First-principles data

α-cristobalite SiO2(101) with 4.9 single silanols per nm², etch step (*O)2ZrF2 + HF(g) + H2O(g) → (*O)ZrF3···*OH + H2O(g) (HF adding across the Zr-O back bond, with H2O as the proton's relay; once the site has reacted with 1 HF; Zr in place of the reacting Si atom; the site also has a dative bond to *OH), 1.63 nm² cell by r2SCAN+rVV10 (remark: this method missed its lab check on barriers; a lower adsorbed state, with the proton already passed, may exist) → ΔE‡ relative to the adsorbed reactants 0.17 eV, overall E_a (max. rise from any state to a later one, incl. desorption) 1.02 eV
bare ruthenium(0001), reaction C2H5O* + H2 → EtOH + H* at a full inhibitor layer of ethanol (bound by EtOH → C2H5O* + ½ H2; 5.7 per nm²), in-plane cell area 1.57 nm² by RPBE//r2SCAN+rVV10 (remark: r2SCAN+rVV10 missed its lab check on layers' densities and losses; a barrierless path may exist; a higher saddle may lie on the way; includes a rearrangement of the surface; the adsorbed molecule has a nearly broken bond) → transition-state energy relative to the adsorbed state 0.13 eV
a-Si3N4 with 4.3 NH2/nm² and 4.3 NH/nm², reaction N-H* + SiMe3(NEt2) → N-SiMe3* + HNEt2 (SiMe3(NEt2) = (diethylamino)trimethylsilane), in-plane cell area 1.16 nm² by HSE06-D3(BJ)//r2SCAN+rVV10 (remark: r2SCAN+rVV10 missed its lab check on barriers; its edge-sharing tetrahedra may be unusually reactive; one patch of a glass that a learned potential made; the slab has a lower form) → transition-state energy relative to the adsorbed state 1.47 eV, TS energy relative to separated reactants 0.59 eV
amorphous HfO2 with 6.7 OH per nm², reaction [C5H7O2]* + Hf(NEtMe)4 → NEtMe* + [C5H7O2]Hf(NEtMe)3* (Hf(NEtMe)4 = tetrakis(ethylmethylamido)hafnium) at a full inhibitor layer of acetylacetone (enol) (bound by Hacac + OH* → C5H7O2* + H2O; 3.3 per nm²), less one molecule per cell,, 1.19 nm² cell by rev-vdW-DF2//r2SCAN+rVV10 (remark: not checked against measurements; crowded by its periodic images; from a constrained structure, not a true saddle; one patch of a glass that a learned potential made) → transition-state energy relative to the adsorbed state 2.44 eV
hydrogen-passivated silicon (110) surface, reaction GeH3SiH3(g) + H* → SiH3* + GeH4(g) (exchange with a surface group; the molecule's Si atom gives one of its own H atoms to the leaving group, and takes the surface's) at a surface Si atom, A_cell = 1.25 nm² by HSE06-D3(BJ)//r2SCAN+rVV10 (remark: not checked against measurements) → barrier height ΔE‡ referenced to the adsorbed reactant state 1.96 eV, E_TS relative to the separated reactants 1.61 eV, reverse energy barrier from the product state before desorption 2.01 eV, overall E_a (max. rise from any state to a later state, incl. desorption) 1.96 eV
4H-SiC(0001) (rest of the surface covered with H), reaction SiH3* + H* → SiH2* + H2(g) (elimination from an adsorbed fragment; the group's H leaves with the other site's H, and its Si atom bonds to that site) at two neighbouring top atoms (Si-SiH3 and Si-H), A_cell = 0.98 nm² by HSE06-D3(BJ)//r2SCAN+rVV10 with a CCSD(T) cluster correction (remark: not checked against measurements) → activation energy 3.37 eV, reverse energy barrier from the product state before desorption 1.79 eV
hydroxylated monoclinic ZrO2(-111) with 4.5 bridging OH nm⁻², reaction Ru(dmbd)(CO)3 → Ru(dmbd)(CO)2* + CO (Ru(dmbd)(CO)3 = tricarbonyl(2,3-dimethylbutadiene)ruthenium), in-plane cell area 1.33 nm² by ωB97M-V//r2SCAN+rVV10 (remark: r2SCAN+rVV10 missed its lab check on barriers) → transition-state energy relative to the adsorbed state 1.47 eV, TS energy relative to separated reactants 0.45 eV
clean TiN(100), reaction hexyne → C6H10* (in which its C bonds to the surface's N; hexyne = 3-hexyne), in-plane cell area 1.16 nm² by r2SCAN+rVV10 (remark: this method missed its lab check on barriers) → transition-state energy relative to the adsorbed state 1.05 eV, TS energy relative to separated reactants -0.08 eV
CaMgSi2O6 glass, reaction Si-O + H2O → Si-OH + H-O of one molecule with one Si-O bond, attack on the Si of one SiO5 unit, at a 1.91 Å bond selected for a low-lying product, leaving O shared by 2 Si and 1 Mg at 93° and 138° to that bond by PBE0-D3(BJ) on r2SCAN+rVV10 geometries (remark: barely checked against measurements; a learned potential made the glass; other bonds change too; probably about 0.2 eV too low, to judge by coupled cluster on molecules; the search is unsure in glasses with a metal; the highest of 2 saddles; includes the molecule's move from another atom, where it may react more easily) → activation energy relative to the molecule's lowest-energy state next to the bond 1.04 eV
RuAl(110) with a terrace Cl coverage of 4.0 nm⁻², etch step *AlCl + *Cl → AlCl2(g) (the Al is an adatom, and takes Cl from the terrace), 1.00 nm² slab cell by RPBE//r2SCAN+rVV10 (remark: not checked against measurements; its electronic state is in doubt; r2SCAN+rVV10's magnetism here may be an artefact) → activation barrier 0.22 eV, transition-state energy relative to the adsorbed products 0.18 eV
hydroxylated α-Al2O3(0001), with 15.3 bridging OH per nm², reaction O-H* + O-SiH2I* → (O)2SiH2* + HI (later ligand exchange; following O-H* + SiH2I2 → O-SiH2I* + HI; the grafted Si is bonded to one O of the surface), 1.37 nm² cell by ωB97M-V//r2SCAN+rVV10 (remark: r2SCAN+rVV10 missed its lab check on barriers; a lower path may exist; the products lie above the transition state; the saddle covers only part of the step) → activation barrier 0.69 eV
Si0.5Ge0.5(100)-(2×1), with one Cl on each dimer atom, etch step (*Ge)(*Si)SiCl2 + HCl(g) → (*Si)SiCl3 + *GeH (HCl breaking the Si-Ge back bond; once the site has reacted with 1 HCl), 1.22 nm² cell by r2SCAN+rVV10 (remark: this method missed its lab check on barriers; includes the strain of a crowded layer; one random arrangement of the alloy) → intrinsic barrier from the adsorbed state 1.62 eV, TS energy relative to separated reactants 1.45 eV, effective activation energy E_a,eff (largest uphill climb from any state to a later one) 1.62 eV
Cu2O(100) with 5.6 bridging OH per nm² (a model of copper's native oxide), reaction HfCl4 → HfCl3* + Cl* (with one of the surface's OH pulled off it and onto the Hf), 1.43 nm² cell by r2SCAN+rVV10 (remark: this method missed its lab check on barriers; a lower path may exist) → transition-state energy relative to the adsorbed state 0.58 eV, TS energy relative to separated reactants -1.23 eV
amorphous TiO2 with 4.1 OH/nm², reaction O-H* + Si(nPr)(OMe)3 → O-Si(nPr)(OMe)2* + MeOH (Si(nPr)(OMe)3 = trimethoxy(propyl)silane), in-plane cell area 1.46 nm² by HSE06-D3(BJ)//r2SCAN+rVV10 (remark: r2SCAN+rVV10 missed its lab check on barriers; one patch of a glass that a learned potential made; the saddle covers only part of the step; the saddle may be that of another motion) → transition-state energy relative to the adsorbed state 0.58 eV, TS energy relative to separated reactants -0.90 eV
H-covered Si0.75Ge0.25(001)-2×1, strained to the lattice of Si (−1.0%), reaction PH3(g) + H* → PH2* + H2(g) (exchange with a surface group; the two bonds swap partners) at a surface Si atom, 2.36 nm² cell by HSE06-D3(BJ)//r2SCAN+rVV10 (remark: not checked against measurements; one random arrangement of the alloy) → forward reaction barrier from the adsorbed state 2.13 eV, transition state energy with respect to the isolated reactants 1.82 eV, energy barrier of the reverse surface reaction, from adsorbed products 2.23 eV, effective energy barrier including the desorption step (largest climb from any state to any later state) 2.13 eV
H/AlN(0001), with the reaction site excluded from the H coverage, reaction H2(g) + C2H5* → H* + C2H6(g) (exchange with a surface group; the molecule's H atom bonds to the surface group's C atom, and the rest of the molecule stays on the surface) at a surface Al atom, H-covered to 0.75 monolayer, next to an H-covered Al, 1.00 nm² periodic surface cell by HSE06-D3(BJ)//r2SCAN+rVV10 (remark: not checked against measurements; the saddle covers only part of the step) → forward reaction barrier from the adsorbed state 1.09 eV, transition state energy with respect to the isolated reactants 0.69 eV, reverse barrier from an intermediate 1.24 eV
bare bixbyite In2O3(111), ligand transfer O* + CCl4 → O-CCl3* + Cl*, which hands Cl to a top In atom (originally bonded to 5 O), 1.78 nm² cell by RPBE//r2SCAN+rVV10 (remark: not checked against measurements; a lower path may exist; the ligand ends on another atom) → intrinsic barrier from the adsorbed state 0.47 eV, TS energy relative to separated reactants 0.75 eV, reverse activation energy 2.17 eV, effective activation energy E_a,eff (largest uphill climb from any state to a later one) 0.75 eV
fluorinated wurtzite ZnO(10-10) with 11.9 F/nm², ligand transfer F* + HCl → Cl* + HF, which hands Cl to a top Zn atom (originally bonded to 4 F and 1 O), 1.34 nm² slab cell by rev-vdW-DF2//r2SCAN+rVV10 (remark: r2SCAN+rVV10 missed its lab check on barriers; the surface is metastable, as it has a lower form) → intrinsic barrier from the adsorbed state 0.10 eV, TS energy relative to separated reactants -0.18 eV, transition-state energy relative to the adsorbed products 0.22 eV
clean (10-10)-oriented GaN with a lone indium atom in the closest of the like top-layer sites not bonded to the reaction site, reaction NH3(g) → NH2* + H* (dissociative adsorption; NH2 goes to the Ga atom and H to the N atom) at two bonded surface atoms (bare Ga and bare N), in-plane supercell area 1.32 nm² by HSE06-D3(BJ)//r2SCAN+rVV10 (remark: r2SCAN+rVV10 missed its lab check on barriers; the adsorbed state is at another site) → forward reaction barrier from the adsorbed state 0.91 eV
chlorine-passivated germanium (001) surface with 2×1 periodicity, reaction H(g) + Cl* → HCl(g) (abstraction by a radical) at a surface Ge atom, in-plane supercell area 2.56 nm² by RPBE//r2SCAN+rVV10 (remark: r2SCAN+rVV10 missed its lab check on barriers) → forward reaction barrier from the adsorbed state 0.04 eV, transition state energy with respect to the isolated reactants 0.13 eV, energy barrier of the reverse surface reaction, from adsorbed products 1.40 eV, effective energy barrier including the desorption step (largest climb from any state to any later state) 0.13 eV
a-Si:H with 10 at.% H (H12Si108 model), reaction Si-Si + HF → Si-F + H-Si of one molecule with one Si-Si bond, 2-bond average, typical sites by PBE0-D3(BJ) on r2SCAN+rVV10 geometries (remark: barely checked against measurements; a learned potential made the glass; probably about 0.2 eV too low, to judge by coupled cluster on molecules; many such bonds gave no path) → activation energy relative to the molecule's lowest-energy state next to the bond 0.81 eV
clean GaN(11-20) surface, reaction NH3(g) → NH2* + H* (dissociative adsorption; NH2 goes to the Ga atom and H to the N atom) at two bonded surface atoms (bare Ga and bare N), in-plane supercell area 1.14 nm² by r2SCAN+rVV10 (remark: this method missed its lab check on barriers) → forward reaction barrier from the adsorbed state 1.38 eV, transition state energy with respect to the isolated reactants -0.39 eV, reverse activation energy 1.00 eV
clean InP(110) surface, reaction Mg(C5H5)2(g) → MgC5H5* + C5H5* (dissociative adsorption; MgC5H5 goes to the In atom and C5H5 to the P atom) at two top atoms that surface each other across a trough (bare In and bare P), in-plane supercell area 1.47 nm² by ωB97M-V//r2SCAN+rVV10 (remark: r2SCAN+rVV10 missed its lab check on barriers; a lower path may exist) → forward barrier from an intermediate state 1.73 eV, transition state energy with respect to the isolated reactants 0.47 eV, reverse barrier from an intermediate 0.32 eV, maximum uphill energy along the reaction pathway, from any state to any later one 1.73 eV
hydroxylated β-Ga2O3(010) surface (5.8 terminal OH nm⁻², 5.8 bridging OH nm⁻²), reaction O-H* + O-GaMe2* → (O)2GaMe* + CH4 (later ligand exchange; following O-H* + GaMe3 → O-GaMe2* + CH4; the grafted Ga is bonded to one O and one OH of the surface), in-plane supercell area 1.37 nm² by r2SCAN+rVV10 (remark: this method missed its lab check on barriers) → activation barrier 0.78 eV, energy barrier of the reverse surface reaction, from adsorbed products 1.24 eV